First-principles data

Boltzmann transport with scattering in proportion to the density of states (r2SCAN's bands fitted to HSE06's, with spin-orbit coupling) run on ordered BiI0.5Cl0.5 (C2/m), temperature: 600, bands: hse06 finished: Seebeck coefficient without doping at 600 K, with scattering in proportion to the density of states = -58 μV/K
scattering in proportion to the density of states in r2SCAN with spin-orbit coupling run on palladium dioxide (Pnnm), temperature: 600 finished: Seebeck coefficient without doping at 600 K, with scattering in proportion to the density of states = -25 μV/K
scattering in proportion to the density of states in r2SCAN with spin-orbit coupling run on UOI4 (I4/m) finished: Seebeck coefficient without doping at 600 K, with scattering in proportion to the density of states = 139 μV/K, Seebeck coefficient with 10²⁰ electrons per cm³ at 600 K, with scattering in proportion to the density of states = 162 μV/K, Seebeck coefficient with 10²⁰ holes per cm³ at 600 K, with scattering in proportion to the density of states = 111 μV/K